First-principles data

CrFe5 (Cmmm) / r²SCAN / permittivity at 633 nm (ε1): 0.63 / permittivity at 633 nm (ε2): 30
NaSr2LaSe4 (P2/m) / r²SCAN+rVV10 / electrons per atom (filled shells, La 5d): 1.8 / electrons per atom (filled shells, La 4f): 0.2 / band centre from the valence band top (filled shells, La 4f): -0.99 eV / electrons per atom (filled shells, Se 4p): 5.2 / band centre from the valence band top (filled shells, Se 4p): -1.34 eV
K₂BaS₂O₈ (R3̄m) / r²SCAN / mean electron effective mass: 0.52 m_e
TiGeO4 (P21/c) / GW (G0W0 from r²SCAN) / calculated band gap: 3.5 eV
Ba2PdZn3Ge4 (P-4m2) / r²SCAN / absorption of a small sphere in water (400 to 700 nm): 17 μm²/μm³ / absorption of a small sphere in water (700 to 1350 nm): 7.4 μm²/μm³
CdSn2Cl6 (C2/m) / r²SCAN+rVV10 / mean electron effective mass: 0.66 m_e
YZrS3 (Pnma) / r²SCAN / elastic constant (C11): 145 GPa / elastic constant (C12): 69.6 GPa / elastic constant (C13): 83.9 GPa / elastic constant (C22): 190 GPa / elastic constant (C23): 62.4 GPa / elastic constant (C33): 107 GPa
K2La2US6 (C2/m) / r²SCAN+rVV10 / field gradient Vzz (K): -1.20 ×10²¹ V/m² / field gradient's asymmetry (K): 0.09 / quadrupole coupling size (K): 1.74 MHz / highest NQR line (K): 0.873 MHz / field gradient Vzz (La): 8.22 ×10²¹ V/m² / field gradient's asymmetry (La): 0.03
Sn₃InSr₄ (Pmm2) / r²SCAN / plasma frequency: 2.12 eV / rms Fermi velocity: 4.82 ×10⁵ m/s / resistivity times mean free path: 56.9 ×10⁻¹⁶ Ω m² / lowest plasma frequency: 0.58 eV / highest plasma frequency: 3.10 eV / resistivity times mean free path along best axis: 27.7 ×10⁻¹⁶ Ω m²
Cu₇P (Fm3̄m) / r²SCAN / absorption of a small sphere in water (400 to 700 nm): 19 μm²/μm³ / absorption of a small sphere in water (700 to 1350 nm): 2.1 μm²/μm³
Cu2AsSe2S (Cmc21) / r²SCAN / mean interband ε2 from 800 to 2500 nm: 5.8
PdPtAgIn (F-43m) / r²SCAN (remark: elastically unstable) / elastic constant (C11): 136 GPa / elastic constant (C12): 164 GPa / elastic constant (C44): 76.4 GPa